First-principles data

| Formula | Space group | Theory | Remark | Energy of mixing from MgMn5Se6 and MgZn5Se6 in the P-62m structure [meV/atom] |
|---|---|---|---|---|
| MgMn2Zn3Se6 | P-62m | DFT-r2SCAN | doubtful: the cell and its end members may not have kept one structure | 17.21 |